First-principles data

DFT (PBEsol) gives GeSi4 (R3m) an electron effective mass m* of 0.27 m_e.
WC gives Sn2PdAu (P-31m, no. 162) (6 GPa) (remark: doubtful) a density of states within about 0.4 eV of the Fermi energy of 0.332 states/eV per atom.
DFT (PBE) gives CeBaO2F2 (R3m, no. 160) (under biaxial strain of -0.5% in the (10-10) plane) a lattice parameter c of 20.76 Å, a mass per unit volume of 5.699 g/cc, a mean nearest-neighbour distance of 2.349 Å, a minimum first-shell distance around O of 2.056 Å, a distance from O to its farthest first-shell neighbor of 2.928 Å and a strain component in the direction normal to (10-10) of 0.672 %.
PW91 gives Ca2ZrTiO6 (P4/mmm) (remark: doubtful: it includes the strain energy of another functional's geometry) a formation energy from the elements of -3.24 eV/atom.
PET-OMAD-S (machine-learned potential) gives LiPtAuGa (F-43m) (remark: without LO-TO splitting) a highest Γ-point phonon frequency of 352 cm-1.
MACE-MPA-0 (machine-learned potential) predicts that SnZnO3 (R32, no. 155) has a mean atomic volume of 11.8 A^3/atom.
DFT (PBEsol) gives SnGeSeS3 (P1, no. 1) a distance from Sn to its farthest first-shell neighbor of 2.540 Å.
DFT-LDA predicts that NbMoTe4 (P21/m) has a density of states within about 0.4 eV of the Fermi energy of 0.521 states/eV per atom.
LDA (VWN) gives Ni2PtMn (Cmmm, no. 65) (remark: not the ground state) a density of states within about 0.2 eV of the Fermi energy of 1.069 states/eV per atom, an average Fermi velocity of 2.816 10⁵ m/s, a spin polarization near EF of 2.87 % and a largest atomic spin magnetic moment of 3.321 Bohr magnetons.
MACE-MPA-0 (machine-learned potential) predicts that ScCu2InS4 (I-4) (-0.75% biaxial strain in the (100) plane) has a mean atomic volume of 21.6 A^3/atom.
DFT (PBE) predicts that PtCu (P4/mmm, no. 123) has a mean atomic volume of 13.9 A^3/atom.
r2SCAN+D3(BJ) predicts that InCu (Pm-3m, no. 221) (remark: doubtful) has an average Fermi velocity of 11.89 10⁵ m/s.
DFT (PBEsol) gives alpha-Al2O3 (R-3c, no. 167) (6 GPa) a volume change of -2.310 %.
DFT-LDA gives TiLiC2O6 (R32, no. 155) a theoretical bandgap energy of 0.00 eV.
r2SCAN+D3(BJ) gives TiF2Cl2 (Cmmm, no. 65) ((010) in-plane biaxial strain of +1%, no out-of-plane cell relaxation) a strain energy of 1.885 meV/atom and a direction-averaged in-plane stress σip (positive for tension) of 1.645 GPa.
DFT (PBEsol) gives ordered Sn0.1Ge0.8Si0.1 (Cm, no. 8) a formation energy from the elements of 0.03 eV/atom.